DFT results

With HSE06 hybrid DFT, we obtain for Ba2ZrSnO6 (space group R-3) a V/N of 14.3 Å3/atom.
Calculations on MgB2SiO6 (space group R-3) with PET-MAD-S 1.6 (machine-learned potential) yield a V/N of 8.2 Å3/atom.
Calculations on K2NiF6 (space group Fm-3m) with DFT (PBEsol) yield a V/N of 14.6 Å3/atom.
Calculations on CaYCuZn (space group F-43m) with SG4 yield a V/N of 21.5 Å3/atom.
With SOGGA, we obtain for YGaCO (space group R-3m) a V/N of 13.3 Å3/atom.
With r2SCAN meta-GGA, we obtain for Ti2PdAg (space group P4/mmm) a V/N of 16.0 Å3/atom.
Calculations on OsPdBi (space group F-43m) with HSE06 hybrid DFT yield a V/N of 19.9 Å3/atom.
With DFT (PBEsol), we obtain for CrRh4 (space group I4/m) a V/N of 13.2 Å3/atom.